Simulation summary

Formula & Case & Theory & Remark & Result \\
\hline
surface reaction MoOCl₄_ads → MoOCl₃_ads + Cl_ads on Mo(110) with 8.0 × 10¹⁴ cm⁻² of preadsorbed Cl & cell cross-section 1.12 nm^2 & optB88-vdW//rev-vdW-DF2 & the same calculation in rev-vdW-DF2 missed its lab check on clean surfaces' barriers; the layer rearranges into a higher form than its reference, and a lower one may exist; an adsorbed state may be short-lived; only an estimate, as no saddle converged & activation barrier relative to the adsorbed reactant 0.27 eV \\
decomposition of surface-bound Al(CH₃)Cl₂ to surface-bound Al(CH₃)Cl and chlorine adatom on Cu(111) & - & RPBE//rev-vdW-DF2 & - & activation barrier relative to the adsorbed reactant 0.33 eV; saddle-point energy with respect to the gaseous reactant 0.18 eV \\
the reaction CF3CO* → CF3* + CO* on Rh(111) precovered with 4.0 CO per nm² & 1.01 nm² cell & RPBE//rev-vdW-DF2 & - & activation barrier relative to the adsorbed reactant 1.40 eV; transition-state energy relative to the separately adsorbed products 2.19 eV; difference in gas-referenced transition-state energy between the covered and clean surfaces (covered − clean) 0.24 eV \\
decomposition of surface-bound CH₂CN to surface-bound CHCN and hydrogen adatom on W(110) & - & optB88-vdW//rev-vdW-DF2 & the same calculation in rev-vdW-DF2 missed its lab check & activation barrier relative to the adsorbed reactant 0.89 eV \\
elementary step IrF₃* → IrF₂* + F* at the Al/Ir-terminated (110) surface of IrAl & - & RPBE//rev-vdW-DF2 & further bonds break past the saddle & activation barrier relative to the adsorbed reactant 0.46 eV \\
the reaction SiIOH* → OH* + SiI* on Si-terminated tetragonal WSi2(112) & - & rev-vdW-DF2 & this method missed its lab check & activation barrier relative to the adsorbed reactant 0.39 eV \\
chlorine transfer to the surface (SiH₂Cl₂* → SiH₂Cl* + Cl*) on Si-terminated CoSi₂(111) with an initial Si adatom density of 16.1 nm⁻² & cell cross-section 1.12 nm^2 & rev-vdW-DF2 & this method missed its lab check on clean surfaces' barriers & activation barrier relative to the adsorbed reactant 0.69 eV; transition-state energy relative to the separately adsorbed products 1.53 eV; saddle-point energy with respect to the gaseous reactant 0.36 eV \\
the reaction CHCHCHCCH* → CHCHCH* + CHC* on Al-terminated RuAl(100) & - & optB88-vdW//rev-vdW-DF2 & the same calculation in rev-vdW-DF2 missed its lab check & activation barrier relative to the adsorbed reactant 1.42 eV \\
the reaction SiH3N(C(CH3)(NCH3))(CH3)* → Me-amd* + SiH3* on Ru(10-15) & Me-amd: N,N'-dimethylacetamidinate & optB88-vdW//rev-vdW-DF2 & the same calculation in rev-vdW-DF2 missed its lab check; it probably has a faster way to split; further bonds break past the saddle & activation barrier relative to the adsorbed reactant 0.87 eV; saddle-point energy with respect to the gaseous reactant -3.49 eV \\
surface reaction CH₂NHC* → CH₂NC* + H* on the Ni-terminated δ-Ni₂Si(100) surface (axes b < a < c) & - & r2SCAN+rVV10//rev-vdW-DF2 & the same calculation in rev-vdW-DF2 missed its lab check & activation barrier relative to the adsorbed reactant 1.10 eV \\
reaction PH* → H* + P* on Mo/N-terminated β-Mo2N(001) & - & RPBE//rev-vdW-DF2 & the program warned about an electronic state; the saddle is mainly another motion than the bond's breaking & activation barrier relative to the adsorbed reactant 0.31 eV \\
Pt(CH₃)(CO)(ads) → Pt(CH₃)(ads) + CO(ads) on Pt(111) & - & optB88-vdW//rev-vdW-DF2 & the same calculation in rev-vdW-DF2 missed its lab check & activation barrier relative to the adsorbed reactant 0.34 eV \\
decomposition of surface-bound CoO(CH₂CHCH₂) to surface-bound Co(CH₂CHCH₂) and oxygen adatom on Co(0001) & - & r2SCAN+rVV10//rev-vdW-DF2 & the same calculation in rev-vdW-DF2 missed its lab check & activation barrier relative to the adsorbed reactant 0.49 eV \\
the reaction CHNH2* → CHNH* + H* on Al/Co-terminated CoAl(110) & - & optB88-vdW//rev-vdW-DF2 & the same calculation in rev-vdW-DF2 missed its lab check & activation barrier relative to the adsorbed reactant 0.82 eV \\
elementary step CH₃CH(CH₃)OH* → CH₃CH(CH₃)O* + H* on F-covered Ir(111) with 11.6 preadsorbed F atoms per nm² & cell cross-section 1.03 nm^2 & RPBE//rev-vdW-DF2 & - & activation barrier relative to the adsorbed reactant 1.55 eV; difference in gas-referenced transition-state energy between the covered and clean surfaces (covered − clean) -0.21 eV \\
decomposition of surface-bound SiH₂CH₃ to surface-bound SiHCH₃ and hydrogen adatom on Ni(111) & - & optB88-vdW//rev-vdW-DF2 & the same calculation in rev-vdW-DF2 missed its lab check & activation barrier relative to the adsorbed reactant 0.02 eV \\
reaction SiH₃Cl* → SiH₂Cl* + H* on Ru/Si-terminated CsCl-type RuSi(110) & - & RPBE//rev-vdW-DF2 & it probably has a faster way to split & activation barrier relative to the adsorbed reactant 0.38 eV; saddle-point energy with respect to the gaseous reactant -0.55 eV \\
the reaction AlHCl2* → AlHCl* + Cl* on Al/Sc-terminated Al3Sc(111) & - & optB88-vdW//rev-vdW-DF2 & the same calculation in rev-vdW-DF2 missed its lab check & activation barrier relative to the adsorbed reactant 0.07 eV; saddle-point energy with respect to the gaseous reactant -1.66 eV \\
CCCCC(a) → CCC(a) + C2(a) at the Si-terminated Mo₃Si(110) surface & - & optB88-vdW//rev-vdW-DF2 & the same calculation in rev-vdW-DF2 missed its lab check; the barrier may be far too high, as the path may not begin at the reactant's lowest pose & activation barrier relative to the adsorbed reactant 1.45 eV \\
reaction AlH2(Cp)* → AlH2* + (Cp)* on Al-terminated Al3Ta(110) & - & rev-vdW-DF2 & this method missed its lab check & activation barrier relative to the adsorbed reactant 0.91 eV; saddle-point energy with respect to the gaseous reactant -1.59 eV \\
decomposition of CH₃NH₂* to CH₃NH* and H* on the Sc/Si-terminated (010) surface of ScSi indexed with c < a < b & - & r2SCAN+rVV10//rev-vdW-DF2 & the same calculation in rev-vdW-DF2 missed its lab check; the program warned about an electronic state & activation barrier relative to the adsorbed reactant 1.05 eV \\
SiH₂CH₃* dissociation into SiHCH₃* and H* on the Si-terminated C49-TiSi₂(021) surface (a < c < b) & - & rev-vdW-DF2 & this method missed its lab check & activation barrier relative to the adsorbed reactant 0.38 eV \\
SiCl₂SiCl₃* → SiCl₃* + SiCl₂* on Ni/Si-terminated NiSi(111) & - & optB88-vdW//rev-vdW-DF2 & the same calculation in rev-vdW-DF2 missed its lab check; an earlier saddle may be higher & activation barrier relative to the adsorbed reactant 0.58 eV \\
Si-terminated NiSi₂(111): SiH₂OC(CH₃)(CHC(CH₃)(O))* -> SiHOC(CH₃)(CHC(CH₃)(O))* + H* & - & RPBE//rev-vdW-DF2 & - & activation barrier relative to the adsorbed reactant 0.49 eV \\
the reaction Cu(CF3C(O)CC(CF3)O)(cod)* → Cu(cod)* + CF3C(O)CC(CF3)O* on Al-terminated θ-CuAl2(001) & cod: 1,5-cyclooctadiene & r2SCAN+rVV10//rev-vdW-DF2 & the same calculation in rev-vdW-DF2 missed its lab check; the barrier may be far too high, as the path may not begin at the reactant's lowest pose & activation barrier relative to the adsorbed reactant 0.80 eV \\
scission of CH₃* into CH₂* and H* on γ-TiAl(110) terminated by Al & - & r2SCAN+rVV10//rev-vdW-DF2 & the same calculation in rev-vdW-DF2 missed its lab check; the slab's lower magnetic state isn't used & activation barrier relative to the adsorbed reactant 0.94 eV \\
Ti(CH₃)Cl₃* → TiCl₃* + CH₃* on N/Ti-terminated TiN(100) & - & rev-vdW-DF2 & this method missed its lab check & activation barrier relative to the adsorbed reactant 1.51 eV; saddle-point energy with respect to the gaseous reactant -1.93 eV \\
the reaction Ti(C2H5)(CH3)Cl2* → Ti(CH3)Cl2* + C2H5* on Al-terminated Al3Ti(110) & - & rev-vdW-DF2 & this method missed its lab check & activation barrier relative to the adsorbed reactant 0.60 eV \\
reaction Ni(CH3CH(CH2)CH3)Cl* → NiCl* + CH3CH(CH2)CH3* on Al/Ni-terminated NiAl(110) & - & RPBE//rev-vdW-DF2 & - & activation barrier relative to the adsorbed reactant 0.88 eV \\
the reaction C2H4* → 2 CH2* on Si-terminated MnP-type RhSi(011) (axes b < a < c) & - & RPBE//rev-vdW-DF2 & - & activation barrier relative to the adsorbed reactant 1.93 eV; saddle-point energy with respect to the gaseous reactant 1.40 eV \\
CHC* dissociation to C2* + H* over the hexagonal MoSi₂(101̄1) surface with Si termination & - & optB88-vdW//rev-vdW-DF2 & the same calculation in rev-vdW-DF2 missed its lab check; the barrier may be too low, as DFT didn't follow the whole path & activation barrier relative to the adsorbed reactant 1.80 eV \\
HCHO(ads) → CH₂(ads) + O(ads) on Si-terminated NbSi₂(101̄2) & - & RPBE//rev-vdW-DF2 & the surface itself rearranges & activation barrier relative to the adsorbed reactant 0.91 eV; saddle-point energy with respect to the gaseous reactant -0.18 eV \\